Calculated properties

1. KAgCuCl₅ in #15: r2SCAN+U+rVV10 calculated bandgap 0.31 eV
2. neptunium tetrabromide in #13: HSE06 calculated bandgap 2.31 eV
3. ScV₂O₆ in #8: HSE06 calculated bandgap 2.38 eV
4. La₃CmO₄Cl₄ in #25: HSE06 calculated bandgap 5.59 eV
5. YbAgMo₂O₈ in #82: HSE06 calculated bandgap 3.00 eV
6. Cs₂KCdF₅ in #71: HSE06 calculated bandgap 6.09 eV
7. Li₂USe₃ in #65: r2SCAN calculated bandgap 0.68 eV
8. K₂CePd₃S₆ in #69: HSE06 calculated bandgap 1.72 eV
9. MgPd₆Ag₂ in #136: r2SCAN calculated bandgap 0.00 eV
10. Sr2MnN3 in Cmce: HSE06 calculated bandgap 1.65 eV
11. manganese oxyhydroxide in #62: HSE06 calculated bandgap 3.16 eV
12. Lu₂Pd₂O₇ in #227: HSE06 calculated bandgap 2.81 eV
13. SrAg3Al2 in Cmcm: r2SCAN calculated bandgap 0.00 eV
14. Ca₃In₂NpN₆ in #12: HSE06 calculated bandgap 2.73 eV
15. TlBiCdTe₃ in #11: r2SCAN+rVV10 calculated bandgap 1.46 eV
16. CsBePuSe₃ in #11: HSE06 calculated bandgap 2.15 eV